Simulation summary

ScHS (P6_3/mmc)
functional: r²SCAN
mean atomic volume: 12.6 Å^3/atom